{"compound": "dinickel silicide", "space_group": "#62", "system": "La impurity, rich limits set by the pure elements or spontaneous vacancies, ignoring other compounds", "method": "optB86b-vdW on r²SCAN geometries", "remark": "the same calculation in r2SCAN missed its lab check; this route is in doubt", "activation energy for Ni-vacancy-mediated diffusion at equilibrium under Ni-rich conditions, referenced to the most stable site [eV]": 4.31, "equilibrium activation energy Q for diffusion via Ni vacancies in the Si-rich limit, measured from its lowest-energy site [eV]": 1.09}
{"compound": "wurtzite aluminium nitride", "space_group": "#186", "system": "pair made of lithium on the aluminum site and gallium on the aluminum site, charge +1, spin 3/2, about Cs symmetry, nucleus: Li with 4 N at 2.01 to 2.10 Å, part of the defect, 2.09 Å from the atom with the most spin", "method": "HSE06", "isotropic hyperfine constant a(⁷Li) [MHz]": -3.37, "⁷Li dipolar hyperfine coupling T (A∥ = a_iso + 2T) [MHz]": -1.08, "nuclear quadrupole coupling constant of lithium-7 [MHz]": 0.13, "Voronoi atomic spin population ρ [electrons]": 0.126, "atomic s spin population ρs (PAW sphere) [electrons]": -0.001, "p-projected spin magnetization within the atom's PAW sphere [electrons]": 0.019}